{"compound": "KCuNb2O6", "space_group": "R32, no. 155", "method": "PBE", "remark": "doubtful: the cell and its end members may not have kept one structure", "mixing enthalpy with respect to R-3c CuNbO3 and R-3c KNbO3 [meV/atom]": 68.55}